Formula; Case; Functional; Remark; Estimated outward kinetic energy of the ejected SiH after a recoil of 9.659 eV [eV]; Estimated outward kinetic energy of the ejected SiH after a recoil of 10.15 eV [eV]
Si(100)-(2×1), with one NH2 and one H on each dimer, and every NH2 on the same side of the row; recoil ejection of SiH from the surface, 1.18 nm² cell, 0 K, initial velocity along the outward normal given to the whole SiH unit, which is anchored by 3 Si-Si bonds and whose Si sits 2.28 Å below the top atom; r2SCAN molecular dynamics; not checked against measurements; 0.28; 1.54